DFT-PBEsol predicts that GdDyV2O8 (I-4m2) (remark: doubtful) has an energy of mixing from GdVO4 and DyVO4 in the I41/amd structure of 3.229 meV/atom.